First-principles data

## MgS/ZnS0.6875Te0.3125 on GaAs(001)
HSE06+SOC results
remark: the hole barrier from the first layer into the second missed its lab check
CBO (ZnS0.6875Te0.3125 − MgS): -0.381 eV

## InP0.6875Sb0.3125/GaSb heterojunction on GaSb(001)
HSE06+SOC results
CBO (GaSb − InP0.6875Sb0.3125): 0.435 eV
calculated Eg(InP0.6875Sb0.3125): 0.573 eV